DFT results

Compound & System & Theory & Remark & Result \\
\hline
substitutional Cl at the O site in a-InGaZnO with In:Ga:Zn = 1:3:6 & at an O site originally bonded to In at 2.12 Å, Zn at 2.15 Å, In at 2.29 Å, In at 2.41 Å, Fermi level at the conduction band minimum, against ½Cl2 and ½O2 & r2SCAN meta-GGA & a learned potential made the glass; not checked against measurements; one site in one model & defect formation energy, q = -1 0.64 eV \\
cyclo-CCHCHCHCHCH_ads at the Ir(211) surface & - & RPBE//rev-vdW-DF2 & the same calculation in rev-vdW-DF2 missed its lab check & formation energy with CH4(g) and H2(g) as reference states 7.02 eV \\
Al(CH3)Br adsorbed on the W(110) surface & - & rev-vdW-DF2 & this method missed its lab check; a bond is so stretched that an adsorbate may be little more than its pieces; some starts fell apart, so it may be short-lived & ΔEf [Al(s), HBr(g), CH4(g), H2(g) reference] -2.66 eV \\
CHCHC on Al-terminated gamma-TiAl(110) & - & r2SCAN+rVV10//rev-vdW-DF2 & the same calculation in rev-vdW-DF2 missed its lab check; the slab's lower magnetic state isn't used & formation energy with CH4(g) and H2(g) as reference states 3.63 eV \\